Computed values

compound  symmetry  system  functional  maximum host-atom displacement [Å]
α-silicon nitride  -  neutral point defect Si_i, 28-atom cell  GGA-PBE  0.285
o-hafnium oxide  Pca21  neutral point defect H_i, 24-atom cell  r²SCAN  0.136